First-principles data

crystal	space group	functional	ΔHf [eV/atom]
PtAg3	Pm-3m	GGA-PBEsol	0.0